Simulation summary

[r2SCAN+rVV10] monoclinic SnGeTe₂ [Pm]: bulk modulus B0 = 35 GPa